monoclinic BaMgTe₄ (space group P2₁/c) | PBE | computed smallest direct gap 1.136 eV